First-principles data

## gas-phase DEA channel TiF$_2$(NH$_3$) + e⁻ → TiF$_2$⁻ + NH$_3$
B2GP-PLYP-D3(BJ)//ωB97X-D3(BJ) results
remark: not checked against measurements
thermochemical threshold energy at 0 K: 0.22 eV

## electron-attachment-induced dissociation of vapor-phase CF$_3$CF=CHF into CF$_3$CFCF⁻ and neutral H, parent molecule: (Z)-1,2,3,3,3-pentafluoropropene
PBE0-D3(BJ)//ωB97X-D3(BJ) results
remark: not checked against measurements
thermochemical threshold energy at 0 K: 2.24 eV

## the gas-phase dissociative ionization e⁻ + Nb(NEt2) → Nb⁺ + NEt2 + 2 e⁻
B2GP-PLYP-D3(BJ)//ωB97X-D3(BJ) results
remark: not checked against measurements; an atom's spin-orbit lowering may be too small
thermochemical threshold energy at 0 K: 10.22 eV

## the gas-phase dissociative ionization e⁻ + CrO2Cl → CrO2⁺ + Cl + 2 e⁻
ωB97M-V//ωB97X-D3(BJ) results
remark: not checked against measurements; the double hybrid and the other functionals disagree
thermochemical threshold energy at 0 K: 13.34 eV

## gas-phase dipolar dissociation e⁻ + TeH(SiH$_3$) → TeH⁻ + SiH$_3$⁺ + e⁻
r2SCAN-D4//ωB97X-D3(BJ) results
remark: not checked against measurements
thermochemical threshold energy at 0 K: 8.87 eV

## gas-phase ScCl$_2$⁺ production via e⁻ + Sc(SiH$_3$)Cl$_2$ → ScCl$_2$⁺ + SiH$_3$ + 2e⁻
PBE0-D3(BJ)//ωB97X-D3(BJ) results
remark: not checked against measurements
thermochemical threshold energy at 0 K: 9.44 eV

## electron-impact ion-pair formation from gas-phase RuH$_2$F$_2$ giving rearranged RuH$_2$F⁺ and F⁻
B2GP-PLYP-D3(BJ)//ωB97X-D3(BJ) results
remark: not checked against measurements
thermochemical threshold energy at 0 K: 9.69 eV

## gas-phase dissociative electron attachment e⁻ + Mo(O)Et → MoO + C2H5⁻
ωB97M-V//ωB97X-D3(BJ) results
remark: not checked against measurements
thermochemical threshold energy at 0 K: 2.95 eV